DFT results

Within r²SCAN, TlTiSbO₆ [P312] is found to have a depth of the hole polaron level of 1.51 eV and a self-trapping energy EST of a hole of 0.547 eV.

SrSnS₃ [Pnma] was studied in r²SCAN, where its depth of the hole polaron level equals 0.40 eV and its self-trapping energy EST of a hole equals 0.13 eV.

GeC₆P₂H₁₈Cl₄ [P2₁/c] was studied in r²SCAN+rVV10, where its depth of the hole polaron level equals 3.35 eV and its self-trapping energy EST of a hole equals 0.786 eV.

SiP2O7 [P63/m] was studied in r²SCAN, where its depth of the hole polaron level equals 2.48 eV and its self-trapping energy EST of a hole equals 0.83 eV.

Within r²SCAN+rVV10, In(IO₃)₂(OH)·H₂O [P1̄] is found to have a depth of the hole polaron level of 2.55 eV and a self-trapping energy EST of a hole of 0.89 eV.

Within r²SCAN+rVV10, NdBrF2 [R-3m] is found to have a depth of the hole polaron level of 2.44 eV, a self-trapping energy EST of a hole of 0.77 eV and a hole polaron hopping barrier of 0.00 eV.

Within r²SCAN+rVV10, ilmenite-type magnesium metastannate [R3̄] is found to have a depth of the hole polaron level of 1.78 eV and a self-trapping energy EST of a hole of 0.651 eV.

Within r²SCAN, Ba3In2O6 [I4/mmm] is found to have a depth of the hole polaron level of 0.86 eV and a self-trapping energy EST of a hole of 0.19 eV.

Within r²SCAN, KNb3O8 [Cmcm] is found to have a depth of the hole polaron level of 1.69 eV, a self-trapping energy EST of a hole of 0.64 eV and a STH level depth on oxygen of 1.69 eV.

beta-tellurium trioxide was studied in r²SCAN+rVV10, where its depth of the hole polaron level equals 1.44 eV and its self-trapping energy EST of a hole equals 0.49 eV.

Within r²SCAN, M-LiTa₃O₈ is found to have a depth of the hole polaron level of 2.18 eV, a self-trapping energy EST of a hole of 0.77 eV and a STH level depth on oxygen of 2.18 eV.

Within r²SCAN+rVV10, C3O2S2F4 [P21/c] is found to have a depth of the hole polaron level of 1.32 eV and a self-trapping energy EST of a hole of 0.537 eV.